First-principles data

| Formula | Symmetry | System | Theory | ΔHf [eV/atom] | experiment |
|---|---|---|---|---|---|
| Mn6Zn2CN | P4/mmm, No. 123 | - | r²SCAN | -0.25 | - |
| KPt4Ga4 | I422, No. 97 | - | r²SCAN | -0.57 | - |
| Hf3Pt3Zn2 | P6_3/mcm, No. 193 | - | r²SCAN | -0.94 | - |
| Mg2ZnS3 | Cc, No. 9 | - | HSE | -1.36 | - |
| Tl2HfS3 | P2_1/m, No. 11 | - | HSE | -1.11 | - |
| ordered CdTe0.75Se0.25 | P-43m, No. 215 | - | r2SCAN+rVV10 | -0.56 | - |
| Hg11Cd12CrO24 | Cm, No. 8 | - | r²SCAN | -0.87 | - |
| Hf3C2Cl2 | R-3m, No. 166 | nonmagnetic calculation | r²SCAN | -1.52 | - |
| Zn2OTe | I-42d, No. 122 | - | r²SCAN | -0.91 | - |
| SrPtGa | P2_13, No. 198 | - | r²SCAN | -0.92 | - |
| Zr15SnO32 | P1 | - | r2SCAN0 | -3.68 | - |
| LiGeTaO5 | P2_1/c, No. 14 | - | r²SCAN | -2.52 | - |
| VS4I | C2/c, No. 15 | - | r²SCAN | -0.53 | - |
| Sc2O | I4_1/amd, No. 141 | - | r²SCAN | -2.14 | - |
| Cu2CoO3 | Pmmn, No. 59 | - | r2SCAN+U | -0.93 | - |
| CuHgInTe3 | C222_1, No. 20 | - | r²SCAN | -0.31 | - |
| Pd8Ge2As | C2/m, No. 12 | - | r²SCAN | -0.43 | - |
| CsGaSe2-mC16 | C2/c, No. 15 | - | r2SCAN+rVV10 | -1.16 | - |
| monoclinic CuF2 | - | - | r²SCAN | -1.83 | formation enthalpy -539 kJ/mol (298 K) |
| Ta2Be | I4/mcm, No. 140 | - | r²SCAN | -0.19 | - |
| LiTi2Ir3 | P4/mmm, No. 123 | - | r²SCAN | -0.83 | - |
| Y6ZnGe2S14 | P3, No. 143 | - | r²SCAN | -1.75 | - |
| Mg3SnV16O36 | I4, No. 79 | - | r2SCAN+U | -2.45 | - |
| Mg2Ga4Ge | I4/mmm, No. 139 | - | r2SCAN+rVV10 | -0.10 | - |